Task: estimate the HSE06 ΔSCF on r²SCAN+rVV10 geometries result for a surface Hf atom (bonded to 7 O, and to Cl of the adsorbate; 1.8 Å below the adsorbate-free surface's top heavy atom) beside intact adsorbed ZrCl4 on hydroxylated monoclinic HfO2(-111), with 2.3 terminal OH and 2.3 bridging OH per nm² (coverage 0.76 per nm²) (remark: its lab check passed, but had no case like this; its calibration, in a metal, may not carry over; at best metastable, as a reacted form is lower; a bond of the surface opens; less sure for a transition metal in a compound).
Answer: Hf 4f7/2 binding energy (referenced to the vacuum level of the adsorbate-free surface, calibrated to one measured line) 21.45 eV